First-principles data

gaseous Zr(NMe2)3(SMe)⁺ (doublet, cation of: tris(dimethylamido)(methanethiolato)zirconium) was studied in ωB97X-D3(BJ), where its shortest Zr-N distance (center to ligand) equals 1.990 Å, its longest Zr-N distance (center to ligand) equals 2.265 Å, its Zr-S distance equals 2.402 Å, its smallest N-Zr-N angle equals 102 degrees, its largest N-Zr-N angle equals 113 degrees and its smallest N-Zr-S angle equals 102 degrees.